{"compound": "PbSb2O6-type calcium metaantimonate", "space_group": "P-31m", "method": "r2SCAN meta-GGA", "elongation of the Wulff shape": 1, "particle flatness (Wulff model)": 1.43, "Wulff area ratio A_{hkl}/A_total for the dominant form [%]": 84, "weighted surface energy of the Wulff shape [J m-2]": 1.056, "formation energy of a 5-nanometer particle [eV atom⁻¹]": -1.952, "equilibrium morphology sphericity": 0.89}
{"compound": "La5AsSe4", "space_group": "I4/mmm", "method": "r2SCAN+rVV10", "elongation of the Wulff shape": 1, "particle flatness (Wulff model)": 1.11, "Wulff area ratio A_{hkl}/A_total for the dominant form [%]": 64, "weighted surface energy of the Wulff shape [J m-2]": 0.72, "formation energy of a 5-nanometer particle [eV atom⁻¹]": -2.016, "area fraction of {001} facets in the Wulff shape [%]": 35.6}
{"compound": "LiSr4Ag3", "space_group": "Pmm2", "method": "r2SCAN+rVV10", "elongation of the Wulff shape": 1.08, "particle flatness (Wulff model)": 1.149, "Wulff area ratio A_{hkl}/A_total for the dominant form [%]": 35, "weighted surface energy of the Wulff shape [J m-2]": 0.58, "formation energy of a 5-nanometer particle [eV atom⁻¹]": -0.038, "equilibrium morphology sphericity": 0.93}
{"compound": "Sc3TaN4", "space_group": "Cmmm", "method": "r2SCAN+rVV10", "elongation of the Wulff shape": 1.03, "particle flatness (Wulff model)": 1.007, "weighted surface energy of the Wulff shape [J m-2]": 1.76, "formation energy of a 5-nanometer particle [eV atom⁻¹]": -1.898, "equilibrium morphology sphericity": 0.81}